r2SCAN on r2SCAN+rVV10 geometries gives a surface O atom (bonded to 2 Hf, and to Nb of the adsorbate; 0.6 Å below the adsorbate-free surface's top heavy atom) beside intact adsorbed NbCl5 on hydroxylated monoclinic HfO2(-111), with 2.3 terminal OH and 2.3 bridging OH per nm² (coverage 0.76 per nm²) (remark: a bond of the surface opens) a Bader charge of O (ground state) of -1.16 e and a Bader charge of O (with the core hole, counting its charge) of -0.76 e.